First-principles data

* diffusion of the interstitial C along the coincidence interface of tetragonal WSi2(110) with Ti-terminated TiN(111), matched at 4:9 surface cells, rotated by 0.2°, TiN strained by 1.2% and 0.4%: RPBE (remark: the same calculation in r2SCAN missed its lab check; an idealized interface) segregation energy relative to the same defect in bulk WSi2 (negative = favourable) -3.38 eV
* diffusion of the interstitial O along the (211) twin boundary in C11b WSi2: PBEsol (remark: not checked against measurements) segregation energy relative to the same defect in bulk WSi2 (negative = favourable) -2.10 eV